DFT results

| crystal | symmetry | case | functional | remark | result |
|---|---|---|---|---|---|
| Ca3Ru4Ge4 | #217 | - | r²SCAN+SOC | - | mean density of states in a window of roughly ±0.4 eV centred on E_F 0.495 states/eV per atom |
| ordered In0.125Al0.875As | #25 | Zn_In defect, 1 out of 4 | r²SCAN+rVV10 | - | substitution energy E_sub 0.75 eV |
| CaRh2GaGe | I4mm | neutral Rh-on-Ge antisite, 25-atom cell | r2SCAN meta-GGA | - | mean radial shift ⟨Δr⟩ of the defect's first neighbours (negative if inward) -0.008 angstrom; maximum displacement of a host atom from its unrelaxed position 0.106 angstrom |
| TaB | #63 | Nb_Ta defect, 1 out of 14 | r2SCAN meta-GGA | - | mean density of states in a window of roughly ±0.4 eV centred on E_F 0.201 states/eV per atom |
| Ba2SrPd4Sn3 | #115 | Va_Pd^× defect (site 2 of 3), 30-atom cell, μ_i = μ_i(pure element) | r²SCAN+D3(BJ)-ATM | doubtful: it includes the strain energy of another functional's geometry | defect formation energy 1.32 eV |
| PtNi3Ge4 | #6 | - | MS0 | doubtful: it includes the strain energy of another functional's geometry | E_form -0.42 eV/atom |
| Ti4AuZnC2 | P-6m2 | - | r2SCAN meta-GGA | - | cell parameter a 3.053 angstrom; cell length c 13.63 angstrom; calculated density 7.211 g cm⁻³; mean nearest-neighbour distance 2.296 angstrom; shortest interatomic distance d_min 2.107 angstrom |
| (11-20)-oriented ordered Cs0.5Rb0.5LaO2 surface | #187 | 7.4 Å thick | DFT-LDA | doubtful: it includes the strain energy of another functional's geometry | surface energy 0.77 J/m^2 |